Calculated properties

## zinc-blende GaSb in F-43m, +3% uniaxial strain along [001], other dimensions held
PBEsol results
energy relative to the unstrained cell: 5.627 meV/atom

## c-boron phosphide, -1.5% uniaxial strain along [110]
PBEsol results
energy relative to the unstrained cell: 3.259 meV/atom
uniaxial stress, positive in tension: -5.979 GPa

## platinum monosulfide (PtS) in P4_2/mmc, -4.5% biaxial strain in the (001) plane, other dimensions held
PET-OMat-S (machine-learned potential) results
energy relative to the unstrained cell: 61.36 meV/atom
mean in-plane stress, positive in tension: -12.80 GPa

## wurtzite zinc sulphide in P6_3mc, +0.75% biaxial strain in the (0001) plane
r2SCAN results
energy relative to the unstrained cell: 1.042 meV/atom
mean in-plane stress, positive in tension: 1.252 GPa